DFT results

Q: What does transition-state theory on rev-vdW-DF2//r2SCAN+rVV10 give for dichlorobis(cyclopentadienyl)hafnium adsorbed on AlN(0001) with 75% of the surface Al atoms bearing NH2 and 25% bearing NH3 (1.00 nm² periodic slab, gas held at 10 Pa) (remark: not checked against measurements; the polar slab has an unscreened field)?
A: The lg θeq for molecular adsorption at 250 °C, with no reactions considered is -8.3.

Task: estimate the HSE06 on r2SCAN geometries result for an In atom (bonded to 6 O; 3.62 Å from the defect) at an O vacancy holding one H (charge +1; as H on metal; the missing O was bonded to 2 Ga and 1 Zn; nearest metals Ga at 1.8 Å, Zn at 2.0 Å, Ga at 2.8 Å, Zn at 3.2 Å and In at 3.3 Å) in amorphous InGaZnO4 (a-InGaZnO4) (remark: such values missed their lab check, which had only other elements; a learned potential made the glass).
Answer: quadrupole coupling constant C_Q of ¹¹⁵In -251 MHz

Q: What does HSE06 give for magnesium incorporated on the silicon sublattice in 4H-silicon carbide (4H polytype, charge 0, spin 1, on the quasi-cubic site of Si, about Cs symmetry, nucleus: Mg with 4 C at 2.06 to 2.15 Å, part of the defect, 2.15 Å from the atom with the most spin) (remark: the isotropic part lacks core polarization)?
A: The isotropic part of the ²⁵Mg hyperfine tensor is 9.50 MHz and the dipolar hyperfine constant b(²⁵Mg) with A∥ = a + 2b is 1.77 MHz.

Q: What does PBEsol (partly with r2SCAN force constants) + T-matrix and Boltzmann transport give for interstitial O in β-Si3N4 in P63/m (neutral, averaged over directions) (remark: the same calculation in r2SCAN missed its lab check; this method makes the pure crystal's conductivity far too high; a defect's relative effect may be much too large)?
A: The threshold defect concentration (10% decrease in lattice thermal conductivity κ_lat, 300 K) is 1.5e+19 cm⁻³ and the threshold defect concentration (50% decrease in lattice thermal conductivity κ_lat, 300 K) is 2.8e+20 cm⁻³.

Task: estimate the B2GP-PLYP-D3(BJ)//ωB97X-D3(BJ) result for the gas-phase dissociative electron attachment e⁻ + AlH2I → AlH2⁻ + I (remark: not checked against measurements).
Answer: thermodynamic threshold energy at 0 K 2.68 eV

Q: What does HSE06-D3(BJ)//r2SCAN+rVV10 give for the reaction O-Mo(NMe2)3* + H2O → O-Mo(NMe2)2(OH)* + HNMe2 (co-reactant's ligand exchange; following O-H* + Mo(NMe2)4 → O-Mo(NMe2)3* + HNMe2; the grafted Mo is bonded to one O of the surface) on α-cristobalite SiO2(101) terminated by 4.9 non-geminal single silanol groups per nm² (1.63 nm² slab cell) (remark: r2SCAN+rVV10 missed its lab check on barriers; a lower path may exist; a structure isn't fully relaxed)?
A: The energy barrier of the reverse surface reaction, from adsorbed products is 0.39 eV and the overall energy barrier including desorption (largest rise from any state to a later one) is 0.86 eV.

Q: What does r2SCAN+rVV10 give for SF6 adsorbed on hydroxylated m-HfO2(-111), 2.3 terminal + 2.3 bridging OH nm⁻² (intact molecule, surface coverage 0.76 nm^-2)?
A: The Bader charge on the adsorbate (net, positive for electron loss) is -0.03 e and the vacuum energy level shift on adsorption is -0.18 eV.

Task: estimate the BEEF-vdW on rev-vdW-DF2 geometries result for an ordered monolayer of the thiol C10H5F17S (R-SH → RS* + ½ H2, R = 1H,1H,2H,2H-perfluorodecyl) on adsorbate-free Cu(111) surface (packing density 2.6 molecules/nm², 1 per supercell) (remark: not checked against measurements).
Answer: bare-surface work function Φ0 4.99 eV

Q: What does r2SCAN+rVV10 give for anatase TiO2 with 1 Y for Ti and 1 Ta for Ti in 16 formula units (lowest arrangement found, stress-free) (remark: this method missed its lab check; the rutile cell can't hold a distortion that may lower it; these methods wrongly put other TiO2 phases below rutile)?
A: The energy with the rutile phase taken as zero is 9.7 meV per formula unit.

Q: What does transition-state theory on rev-vdW-DF2//r2SCAN+rVV10 give for the reaction Ru(dmpd)2 → C14H21Ru* + H* (by C-H scission; Ru(dmpd)2 = bis(2,4-dimethylpentadienyl)ruthenium) at a full inhibitor layer of butanethiol (bound by BuSH → C4H9S* + ½ H2; 5.7 per nm²) on Ru(0001) (clean surface) (1.57 nm² periodic slab, gas held at 10 Pa) (remark: not checked against measurements; a surface atom is drawn up, over an unknown barrier; from a constrained structure, not a true saddle; the final products' energy is unknown; with estimated vibrations)?
A: The base-10 logarithm of the per-site net rate in s⁻¹ at 150 °C, assuming no competing reactions is -71.4, the base-10 logarithm of the per-site net rate in s⁻¹ at 250 °C, assuming no competing reactions is -58.3 and the base-10 logarithm of the per-site net rate in s⁻¹ at 350 °C, assuming no competing reactions is -49.3.

Q: What does transition-state theory on r2SCAN+rVV10 give for the reaction Si-H* + SiHCl3 → Si-SiHCl2* + HCl on Si(100)-(2×1), with one H on each dimer atom (1.18 nm² cell, gas at 10 Pa) (remark: this method missed its lab check on sticking probabilities; with estimated vibrations)?
A: The log10(ν / s⁻¹) of the reaction out of the adsorbed state at 250 °C is 12.4 and the log10 of the first-order rate constant for reaction of the adsorbed species, in s⁻¹, at 250 °C is -5.7.

Task: estimate the RPBE//rev-vdW-DF2 result for SiH4 adsorbed on Mo(110) precovered with 4.5 N(CH3)2 per nm² (1.12 nm² cell) (remark: the same calculation in rev-vdW-DF2 missed its lab check on clean surfaces; the layer rearranges into a higher form than its reference, and a lower one may exist; an adsorbed state may be short-lived; it may split as it lands).
Answer: adsorption energy E_ads (negative = bound) -0.10 eV and shift in adsorption energy vs. the clean surface (positive if weaker) 1.72 eV

Task: estimate the DD-PBE0 + transition-state theory with r2SCAN prefactors result for an O vacancy in amorphous In-Zn oxide (In:Zn = 2:1) (168-atom sample no. 6) (remark: a learned potential made the glass; not checked against measurements).
Answer: activation energy of diffusion for the defect in the +2 charge state, 100–400 °C 0.90 eV and log10 of the Arrhenius prefactor of the diffusivity in cm²/s for charge +2 between 100 and 400 °C -1.5

Q: What does r2SCAN+rVV10 give for the reaction Na-O + H2O → Na-OH + H-O of one molecule with one Na-O bond in amorphous Na2Si2O5 (at one 2.2 Å bond picked as typical, with the attacked Na bonded to 6 O, and the leaving O to 1 Si and 3 Na at angles of 93°, 103° and 124° to the bond, at the transition state) (remark: a learned potential made the glass; other bonds change too; the attacked bond doesn't fully break)?
A: The imaginary frequency (rest of the glass fixed) is 230 cm^-1, the Na···O separation of the attacked centre and the leaving atom is 2.30 angstrom, the Na–O_mol distance at the attacked Na is 2.35 angstrom, the r(O_mol···H_transferred) is 2.23 angstrom and the distance d(O–H) between the leaving and transferred atoms is 0.97 angstrom.

Task: estimate the RPBE result for diffusion of the Al vacancy along the (112)[1-10] symmetric tilt grain boundary in θ-CuAl2 (remark: not checked against measurements).
Answer: migration barrier Em, [1-10] direction 0.99 eV, migration barrier Em, [11-1] direction 0.99 eV, lowest-direction migration energy relative to bulk 0.47 eV and migration barrier in the easiest direction minus the bulk's, plus the segregation energy -0.69 eV

Task: estimate the r²SCAN result for an O atom (bonded to 1 In, 1 Ga and 2 Zn; 3.76 Å from the defect) at an O vacancy (charge +2; the missing O was bonded to 1 In and 2 Ga; nearest metals In at 1.8 Å, Ga at 2.1 Å, Ga at 2.9 Å, Zn at 3.2 Å and Ga at 3.3 Å) in amorphous indium gallium zinc oxide with an atomic ratio of In:Ga:Zn = 1:2:1 (remark: not checked against measurements; a learned potential made the glass; without the cell's charged background, about 0.2 eV higher per unit of positive charge; with the core hole its sign may differ).
Answer: initial-state chemical shift of the O 1s binding energy from its mean in the defect-free film 0.53 eV and initial-state ΔBE(O 1s) vs. the same atom without the defect 0.09 eV